Calculated properties

Calculations on a gain peak (mostly the antisymmetric Si-O stretch of O bonded to two Si) in the infrared difference spectrum (after less before, reacting groups only, field normal to the surface, 20 cm-1 line width) of the step O-H* + SiMe3(NEt2) → O-SiMe2(NEt2)* + CH4 on amorphous SiO2 with 4.1 OH/nm² (computational cell 1.5 nm² in area) with r2SCAN+rVV10 (remark: such values missed their lab check in r2SCAN+rVV10; one small patch, and a learned potential made the glass; the product may have lower forms) yield a harmonic normal-mode frequency of 1152 1/cm. Calculations on a Zn–Li defect pair (Zn_Ga–Li_i) in zinc blende GaAs [#216] (charge 0, C2v symmetry, local vibrational mode: the 3rd highest of 3) with RPBE at r2SCAN's lattice yield a harmonic wavenumber for a supercell of 64 lattice sites with single-k-point sampling of 350 1/cm. With PBEsol, we obtain for the band of the bend of OH bonded to Si (mixed with the Si-O stretch of OH bonded to Si; motion of the slab's own bonds; 2 modes per cell) at the reacting site after the step O-H* + SiMe3(NMe2) → O-SiMe3* + HNMe2 on Si0.5Ge0.5(100) dimer row with OH on Si and H on Ge in every dimer, alternating side to side (computational cell 1.2 nm² in area) (remark: one random arrangement of the alloy; the product may have lower forms) an intensity-weighted mean harmonic frequency of 883 1/cm. With r²SCAN, we obtain for a Cl–H defect pair (Cl_Se–H_i) in 2H-WSe2 (2H polytype, at the measured lattice, charge -1, Cs symmetry, local vibrational mode: the 2nd highest of 3) a mode frequency (harmonic) of 1281 1/cm and a harmonic wavenumber with deuterium substituted for the hydrogen atom of the defect of 910 1/cm. Calculations on a N–H defect pair (N_O–H_i) in bixbyite Y2O3 (charge 0, C1 symmetry, local vibrational mode: the 3rd highest of 3, a bend or wag of H across its bond to N) with RPBE at r2SCAN's lattice yield a mode frequency (harmonic) of 699 1/cm. With r²SCAN, we obtain for B on Al's site next to Ca on Al's site in wurtzite AlN [P63mc] (charge 0, Cs symmetry, local vibrational mode: the highest of 2, mainly a stretch of N-B) a mode frequency (harmonic) of 1146 1/cm, a harmonic vibrational frequency with the defect's ¹¹B replaced by ¹⁰B of 1179 1/cm and a harmonic wavenumber after ¹⁴N → ¹⁵N isotope substitution at an N site 1.44 Å from the defect B atom of 1132 1/cm. With RPBE at r2SCAN's lattice, we obtain for In on Zn's site next to interstitial H in zinc-blende ZnSe [F-43m] (charge 0, C3v symmetry, local vibrational mode: the 2nd highest of 2, a bend or wag of H across its bond to In, 2-fold degenerate) a harmonic wavenumber for a supercell of 64 lattice sites with single-k-point sampling of 670 1/cm. With PBEsol, we obtain for the band of the in-plane vibration of H bonded to three Rh (the higher in wavenumber of 2 such; one mode per cell) at the reacting site after the step H2O → OH* + H* (H2O dissociates at a bond to H) on bare Rh(111) (1.0 nm² cell) (remark: such values missed their lab check in r2SCAN+rVV10; the product may have lower forms) a harmonic normal-mode frequency of 818 1/cm.